Computed values

1. purple gold (#225), 0.2 at.% excess Al: RPBE + transition-state theory with r²SCAN vibrations (remark: the same calculation in r2SCAN missed its lab check on diffusion in compounds; a lower path may exist) Arrhenius activation energy of the Au net-transport diffusion coefficient (not the tracer one) at 300 °C 2.17 eV, log10 of the mass-transport (non-tracer) diffusion coefficient of Au in cm²/s at 100 °C -31.5, log10 of the mass-transport (non-tracer) diffusion coefficient of Au in cm²/s at 300 °C -21.3, log10 of the mass-transport (non-tracer) diffusion coefficient of Au in cm²/s at 400 °C -18.5